{"compound": "CuSe₃SrY", "space_group": "Cmcm, orthorhombic", "system": "in the unit cell of BaYCuSe₃", "method": "r2SCAN", "computed E_gap [eV]": 1.42}
{"compound": "Cd3Zn2Se4Te", "space_group": "Cm", "system": "at 2 GPa", "method": "r2SCAN", "computed E_gap [eV]": 1.16}
{"compound": "Mg2AsP7", "space_group": "P1", "system": "-1% biaxial strain in the (001) plane", "method": "r2SCAN", "computed E_gap [eV]": 0.63}
{"compound": "Mg3Mn2HgS6", "space_group": "P3m1", "method": "TASK", "remark": "not the ground state", "computed E_gap [eV]": 1.93}
{"compound": "O₅SnW", "space_group": "Amm2, orthorhombic", "method": "HSE06", "computed E_gap [eV]": 1.27}
{"compound": "ordered Sc₂Hf₀.₅Ti₀.₅Ir₃", "space_group": "C2/m, monoclinic", "system": "biaxial ε∥ = +1%, (100) plane", "method": "HSEsol", "computed E_gap [eV]": 0.00}
{"compound": "In3GaN2As2", "space_group": "Cm", "system": "+1% biaxial strain in the (010) plane", "method": "mBJ", "computed E_gap [eV]": 0.00}
{"compound": "ordered Mg₀.₂₅Cd₀.₂₅Zn₀.₅O", "space_group": "R3m, rhombohedral", "method": "HISS", "computed E_gap [eV]": 2.81}
{"compound": "ordered CsYMg₀.₅Zn₀.₅Se₃", "space_group": "Amm2, orthorhombic", "method": "PBEsol", "computed E_gap [eV]": 2.19}
{"compound": "CoGaLa₂O₆", "space_group": "R3̄, rhombohedral", "system": "in the unit cell of La₂InGaO₆", "method": "HSE06", "computed E_gap [eV]": 2.34}
{"compound": "BeMg₃S₃Se", "space_group": "Cm, monoclinic", "method": "PBEsol", "computed E_gap [eV]": 2.74}
{"compound": "Al₄RuY₅", "space_group": "P4/mmm, tetragonal", "system": "in the unit cell of Sc₅RuAl₄", "method": "rev-vdW-DF2", "computed E_gap [eV]": 0.00}
{"compound": "RaMg2TeS2", "space_group": "Immm", "system": "on the lattice of RaMg2SeS2", "method": "TASK", "computed E_gap [eV]": 2.78}
{"compound": "Ba₂CaGeTe₄", "space_group": "P2/m, monoclinic", "method": "LDA", "computed E_gap [eV]": 1.22}
{"compound": "CaSi₂", "space_group": "P6/mmm, hexagonal", "system": "in the unit cell of BaSi₂", "method": "HSE06", "computed E_gap [eV]": 0.00, "experiment": "unstrained CaSi2 (Cc type, tetragonal): band gap 0 eV (a metal, no gap)"}
{"compound": "Ti4WC4", "space_group": "I4/m", "method": "PBEsol+DMFT", "computed E_gap [eV]": 0.00}
{"compound": "AuCu", "space_group": "Pmma", "method": "OFR2", "computed E_gap [eV]": 0.00}
{"compound": "CuNiBi2In8", "space_group": "I4/mmm", "method": "r2SCAN", "computed E_gap [eV]": 0.00}
{"compound": "Hf₂Pt₃", "space_group": "I4/mmm, tetragonal", "method": "HSE06", "computed E_gap [eV]": 0.00}
{"compound": "SnSiS2Se2", "space_group": "C2", "system": "on the lattice of GeSiS2Se2", "method": "HSE06", "computed E_gap [eV]": 2.76}
{"compound": "Nb₅W₂", "space_group": "R3̄m, rhombohedral", "system": "in the unit cell of Ta₂Nb₅", "method": "PBEsol", "computed E_gap [eV]": 0.00}
{"compound": "ordered MgHf₀.₅Zr₀.₅Cu₂", "space_group": "P4/mmm, tetragonal", "method": "HSEsol+SOC", "computed E_gap [eV]": 0.00}
{"compound": "AgAl₂Ru₃Ti₂", "space_group": "I4̄m2, tetragonal", "method": "PBEsol", "computed E_gap [eV]": 0.00}
{"compound": "Al₇N₃Sb₄", "space_group": "R3, rhombohedral", "method": "HSE06", "computed E_gap [eV]": 1.26}